First-principles data

At the G0W0@HSE06 with spin-orbit coupling level, Ca2Sn (P-62m) (start: HSE06) shows an E_inv (G0W0, negative for inverted bands) of 0.61 eV.
At the G0W0@HSE06 with spin-orbit coupling level, CdO (Pm-3m) shows an E_inv (G0W0, negative for inverted bands) of 0.73 eV, a classification margin from one-shot GW of 0.73 eV and a lasting inversion energy from one-shot GW of 0.73 eV.
According to G0W0@HSE06 with spin-orbit coupling, HgSnAs2 (I-42d) has an E_inv (G0W0, negative for inverted bands) of -0.63 eV, a classification margin from one-shot GW of 0.10 eV and a lasting inversion energy from one-shot GW of 0.00 eV.
According to G0W0@HSE06 with spin-orbit coupling, Bi2PoTe2 (R-3m) has an E_inv (G0W0, negative for inverted bands) of -0.39 eV, a classification margin from one-shot GW of 0.00 eV and a lasting inversion energy from one-shot GW of 0.00 eV.
According to G0W0@HSE06 with spin-orbit coupling, trigonal Ge2Sb2Te5 has an E_inv (G0W0, negative for inverted bands) of -0.64 eV and a classification margin from one-shot GW of 0.64 eV.
According to G0W0@HSE06 with spin-orbit coupling, antimonselite (Sb2Se3) has an E_inv (G0W0, negative for inverted bands) of 1.79 eV and a classification margin from one-shot GW of 1.79 eV.
At the G0W0@HSE06 with spin-orbit coupling level, LiGa4GeSb3 (P-43m) shows an E_inv (G0W0, negative for inverted bands) of 0.74 eV, a classification margin from one-shot GW of 0.74 eV and a lasting inversion energy from one-shot GW of 0.74 eV.
According to G0W0@HSE06 with spin-orbit coupling, HgIn2Te2 (P-3m1) has an E_inv (G0W0, negative for inverted bands) of 1.29 eV, a classification margin from one-shot GW of 1.29 eV and a lasting inversion energy from one-shot GW of 1.29 eV.